Simulation summary

LiMg2ReH6 [R-3m, No. 166] was studied in r2SCAN meta-GGA, where its electron density-of-states effective mass equals 11 m0, its conduction band effective density of states N_c at 300 K equals 8.7e+20 per cm³, its energy difference between the first and second conduction bands equals 0.06 eV, its hole effective mass equals 2.9 m0, its hole DOS effective mass equals 8.5 m0 and its hole effective density of states (Nv) at 300 K equals 6.2e+20 per cm³. Within r²SCAN+U, Pb2NiPuO8 [Cmmm, No. 65] is found to have an electron density-of-states effective mass of 13 m0, a conduction band effective density of states N_c at 300 K of 1.2e+21 per cm³, an E(next same-spin CB) − E(lowest CB) of 0.15 eV, a hole effective mass of 4.0 m0, a hole DOS effective mass of 4.3 m0 and a hole effective density of states (Nv) at 300 K of 2.2e+20 per cm³. NaBC [P-6m2, No. 187] was studied in r2SCAN meta-GGA, where its electron density-of-states effective mass equals 0.63 m0, its conduction band effective density of states N_c at 300 K equals 1.3e+19 per cm³, its hole effective mass equals 0.38 m0, its hole DOS effective mass equals 0.68 m0 and its hole effective density of states (Nv) at 300 K equals 1.4e+19 per cm³. RbTl2UCl6 [R3] was studied in r²SCAN+U, where its electron density-of-states effective mass equals 2.6 m0, its conduction band effective density of states N_c at 300 K equals 1.1e+20 per cm³, its E(next same-spin CB) − E(lowest CB) equals 0.14 eV, its separation between the spin-up and spin-down conduction band minima equals 0.04 eV, its hole DOS effective mass equals 23 m0 and its hole effective density of states (Nv) at 300 K equals 2.8e+21 per cm³. Within r2SCAN meta-GGA, Ba3Ca2Ge2N6 [C2/c, No. 15] is found to have an electron density-of-states effective mass of 0.39 m0, a conduction band effective density of states N_c at 300 K of 6.1e+18 per cm³, an energy difference between the first and second conduction bands of 0.69 eV, a hole effective mass of 2.1 m0, a hole DOS effective mass of 2.4 m0 and a hole effective density of states (Nv) at 300 K of 9.1e+19 per cm³. Within r2SCAN meta-GGA, Be2GeSiAs4 [I-4, No. 82] is found to have an electron density-of-states effective mass of 0.33 m0, a conduction band effective density of states N_c at 300 K of 4.7e+18 per cm³, an energy difference between the first and second conduction bands of 0.47 eV, a hole effective mass of 0.34 m0, a hole DOS effective mass of 0.94 m0 and a hole effective density of states (Nv) at 300 K of 2.3e+19 per cm³. Within r²SCAN+rVV10, RbNpSe2 [R-3m, No. 166] is found to have an electron density-of-states effective mass of 0.85 m0, a conduction band effective density of states N_c at 300 K of 2e+19 per cm³, an E(next same-spin CB) − E(lowest CB) of 0.50 eV, a separation between the spin-up and spin-down conduction band minima of 0.48 eV, a hole effective mass of 1.1 m0 and a hole DOS effective mass of 0.70 m0. LaAgMgFeO6 [Pc, No. 7] was studied in r²SCAN+U, where its electron density-of-states effective mass equals 1.9 m0, its conduction band effective density of states N_c at 300 K equals 6.6e+19 per cm³, its E(next same-spin CB) − E(lowest CB) equals 0.07 eV, its hole effective mass equals 6.4 m0, its hole DOS effective mass equals 5.6 m0 and its hole effective density of states (Nv) at 300 K equals 3.3e+20 per cm³. Na2Li2PtO4 [C2/m, No. 12] was studied in r2SCAN meta-GGA, where its electron density-of-states effective mass equals 3.6 m0, its conduction band effective density of states N_c at 300 K equals 1.7e+20 per cm³, its energy difference between the first and second conduction bands equals 1.03 eV, its hole effective mass equals 2.6 m0, its hole DOS effective mass equals 2.9 m0 and its hole effective density of states (Nv) at 300 K equals 1.2e+20 per cm³. CsPtHCl6 [P1, No. 1] was studied in r²SCAN+rVV10, where its electron density-of-states effective mass equals 2.2 m0, its conduction band effective density of states N_c at 300 K equals 8.3e+19 per cm³, its energy difference between the first and second conduction bands equals 0.45 eV, its hole effective mass equals 3.4 m0, its hole DOS effective mass equals 6.6 m0 and its hole effective density of states (Nv) at 300 K equals 4.2e+20 per cm³. Within r²SCAN+rVV10, C8H17NO2 [P21] is found to have an electron density-of-states effective mass of 5.9 m0, a conduction band effective density of states N_c at 300 K of 3.6e+20 per cm³, an energy difference between the first and second conduction bands of 0.01 eV, a hole effective mass of 12 m0, a hole DOS effective mass of 15 m0 and a hole effective density of states (Nv) at 300 K of 1.5e+21 per cm³. Within r²SCAN+rVV10, GaHfCl5 [C2/c] is found to have an electron density-of-states effective mass of 1.4 m0, a conduction band effective density of states N_c at 300 K of 3.9e+19 per cm³, an energy difference between the first and second conduction bands of 0.00 eV, a hole effective mass of 1.8 m0, a hole DOS effective mass of 4.5 m0 and a hole effective density of states (Nv) at 300 K of 2.4e+20 per cm³. C2H3Cl3GaN [Pnma] was studied in r²SCAN+rVV10, where its electron density-of-states effective mass equals 1.0 m0, its conduction band effective density of states N_c at 300 K equals 2.6e+19 per cm³, its energy difference between the first and second conduction bands equals 0.07 eV, its hole effective mass equals 3.7 m0, its hole DOS effective mass equals 4.4 m0 and its hole effective density of states (Nv) at 300 K equals 2.3e+20 per cm³. KCa4(BO3)3 [Ama2, No. 40] was studied in r2SCAN meta-GGA, where its electron density-of-states effective mass equals 0.56 m0, its conduction band effective density of states N_c at 300 K equals 1.1e+19 per cm³, its energy difference between the first and second conduction bands equals 0.57 eV, its hole effective mass equals 5.1 m0, its hole DOS effective mass equals 5.4 m0 and its hole effective density of states (Nv) at 300 K equals 3.1e+20 per cm³. Within r2SCAN meta-GGA, AgIrS2 [P2/c, No. 13] is found to have an electron density-of-states effective mass of 0.70 m0, a conduction band effective density of states N_c at 300 K of 1.5e+19 per cm³, an energy difference between the first and second conduction bands of 0.31 eV, a hole effective mass of 0.50 m0, a hole DOS effective mass of 0.62 m0 and a hole effective density of states (Nv) at 300 K of 1.2e+19 per cm³. KBaB5O9 [P2_1/c, No. 14] was studied in r2SCAN meta-GGA, where its electron density-of-states effective mass equals 0.69 m0, its conduction band effective density of states N_c at 300 K equals 1.4e+19 per cm³, its energy difference between the first and second conduction bands equals 0.42 eV, its hole effective mass equals 7.1 m0, its hole DOS effective mass equals 6.8 m0 and its hole effective density of states (Nv) at 300 K equals 4.4e+20 per cm³. Y6IrBr10 [P-1, No. 2] was studied in r²SCAN+rVV10, where its electron density-of-states effective mass equals 5.6 m0, its conduction band effective density of states N_c at 300 K equals 3.3e+20 per cm³, its E(next same-spin CB) − E(lowest CB) equals 0.79 eV, its separation between the spin-up and spin-down conduction band minima equals 0.81 eV, its hole effective mass equals 1.4 m0 and its hole DOS effective mass equals 1.7 m0. FrAs4O6Cl [P6/mmm] was studied in r²SCAN+rVV10, where its electron density-of-states effective mass equals 0.53 m0, its conduction band effective density of states N_c at 300 K equals 9.8e+18 per cm³, its energy difference between the first and second conduction bands equals 0.15 eV, its hole effective mass equals 1.5 m0, its hole DOS effective mass equals 4.9 m0 and its hole effective density of states (Nv) at 300 K equals 2.7e+20 per cm³. Within r²SCAN+U+rVV10, Ba2MnCl6 [P2_1/c, No. 14] is found to have an electron density-of-states effective mass of 2.4 m0, a conduction band effective density of states N_c at 300 K of 9.2e+19 per cm³, an E(next same-spin CB) − E(lowest CB) of 0.22 eV, a hole DOS effective mass of 24 m0, a hole effective density of states (Nv) at 300 K of 2.9e+21 per cm³ and an energy separation to the next valence band of the same spin of 0.21 eV. Within r²SCAN+rVV10, CsRe3Se4Br2 [P2_1/c, No. 14] is found to have an electron density-of-states effective mass of 2.4 m0, a conduction band effective density of states N_c at 300 K of 9.3e+19 per cm³, an energy difference between the first and second conduction bands of 0.00 eV, a hole effective mass of 3.3 m0, a hole DOS effective mass of 7.8 m0 and a hole effective density of states (Nv) at 300 K of 5.5e+20 per cm³. CuCdZnF6 [P-31c, No. 163] was studied in r2SCAN meta-GGA, where its electron density-of-states effective mass equals 18 m0, its conduction band effective density of states N_c at 300 K equals 1.9e+21 per cm³, its E(next same-spin CB) − E(lowest CB) equals 1.22 eV, its hole effective mass equals 24 m0, its hole DOS effective mass equals 15 m0 and its hole effective density of states (Nv) at 300 K equals 1.4e+21 per cm³. YAs2O4Cl [P42_12, No. 90] was studied in r2SCAN meta-GGA, where its electron density-of-states effective mass equals 2.1 m0, its conduction band effective density of states N_c at 300 K equals 7.6e+19 per cm³, its energy difference between the first and second conduction bands equals 0.08 eV, its hole effective mass equals 2.7 m0, its hole DOS effective mass equals 3.3 m0 and its hole effective density of states (Nv) at 300 K equals 1.5e+20 per cm³. BaBe2MnF8 [C2/m, No. 12] was studied in r²SCAN+U, where its electron density-of-states effective mass equals 0.38 m0, its conduction band effective density of states N_c at 300 K equals 5.8e+18 per cm³, its E(next same-spin CB) − E(lowest CB) equals 1.58 eV, its separation between the spin-up and spin-down conduction band minima equals 0.19 eV, its hole effective mass equals 38 m0 and its hole DOS effective mass equals 18 m0. RbKCuF6 [P312, No. 149] was studied in r2SCAN meta-GGA, where its electron density-of-states effective mass equals 16 m0, its conduction band effective density of states N_c at 300 K equals 1.6e+21 per cm³, its separation between the spin-up and spin-down conduction band minima equals 0.55 eV, its hole effective mass equals 24 m0, its hole DOS effective mass equals 16 m0 and its hole effective density of states (Nv) at 300 K equals 1.5e+21 per cm³. Within r2SCAN meta-GGA, CsIn3O5 [Pnma, No. 62] is found to have an electron density-of-states effective mass of 0.28 m0, a conduction band effective density of states N_c at 300 K of 3.8e+18 per cm³, an energy difference between the first and second conduction bands of 0.80 eV, a hole effective mass of 9.0 m0, a hole DOS effective mass of 9.1 m0 and a hole effective density of states (Nv) at 300 K of 6.8e+20 per cm³. Within r²SCAN+rVV10, RhSeF [P3m1, No. 156] is found to have an electron density-of-states effective mass of 1.8 m0, a conduction band effective density of states N_c at 300 K of 5.9e+19 per cm³, an energy difference between the first and second conduction bands of 1.21 eV, a hole effective mass of 0.91 m0, a hole DOS effective mass of 0.98 m0 and a hole effective density of states (Nv) at 300 K of 2.4e+19 per cm³. TaP4S6Cl5 [P-1, No. 2] was studied in r²SCAN+rVV10, where its electron density-of-states effective mass equals 6.3 m0, its conduction band effective density of states N_c at 300 K equals 4e+20 per cm³, its energy difference between the first and second conduction bands equals 0.01 eV, its hole effective mass equals 8.0 m0, its hole DOS effective mass equals 7.3 m0 and its hole effective density of states (Nv) at 300 K equals 5e+20 per cm³. C20H28Ag2N4O10S2 [P-1, No. 2] was studied in r²SCAN+rVV10, where its electron density-of-states effective mass equals 3.3 m0, its conduction band effective density of states N_c at 300 K equals 1.5e+20 per cm³, its energy difference between the first and second conduction bands equals 0.04 eV, its hole effective mass equals 3.6 m0, its hole DOS effective mass equals 4.0 m0 and its hole effective density of states (Nv) at 300 K equals 2e+20 per cm³. MgSnTe2 [P3m1, No. 156] was studied in r²SCAN+rVV10, where its electron density-of-states effective mass equals 0.99 m0, its conduction band effective density of states N_c at 300 K equals 2.5e+19 per cm³, its energy difference between the first and second conduction bands equals 0.70 eV, its hole effective mass equals 0.66 m0, its hole DOS effective mass equals 2.6 m0 and its hole effective density of states (Nv) at 300 K equals 1e+20 per cm³. Within r²SCAN+rVV10, C15H9F3O2 [P2_1, No. 4] is found to have an electron density-of-states effective mass of 18 m0, a conduction band effective density of states N_c at 300 K of 1.9e+21 per cm³, an energy difference between the first and second conduction bands of 0.00 eV, a hole effective mass of 18 m0, a hole DOS effective mass of 16 m0 and a hole effective density of states (Nv) at 300 K of 1.5e+21 per cm³. Within r2SCAN meta-GGA, SrCdTi2O6 [C2/c] is found to have an electron density-of-states effective mass of 0.87 m0, a conduction band effective density of states N_c at 300 K of 2e+19 per cm³, an energy difference between the first and second conduction bands of 0.14 eV, a hole effective mass of 3.0 m0, a hole DOS effective mass of 3.0 m0 and a hole effective density of states (Nv) at 300 K of 1.3e+20 per cm³. Rb2GeAs2 [Ibam, No. 72] was studied in r²SCAN+rVV10, where its electron density-of-states effective mass equals 3.5 m0, its conduction band effective density of states N_c at 300 K equals 1.6e+20 per cm³, its energy difference between the first and second conduction bands equals 0.00 eV, its hole effective mass equals 1.0 m0, its hole DOS effective mass equals 1.2 m0 and its hole effective density of states (Nv) at 300 K equals 3.2e+19 per cm³.